Simulation summary

Within DD-PBE0 on HSE06 geometries, the (F_N + Fe_Ga) complex in wurtzite gallium nitride (charge +2, spin 5/2, about Cs symmetry, nucleus: Fe with 3 N at 1.91 to 1.92 Å and 1 F at 2.10 Å, part of the defect and with the most spin) (remark: transition-metal guests' couplings missed their lab check; the orbital term is left out, and may be large) is found to have an isotropic ⁵⁷Fe hyperfine coupling a of -6.72 MHz and an axial ⁵⁷Fe hyperfine coupling b (A∥ = a + 2b) of -0.17 MHz.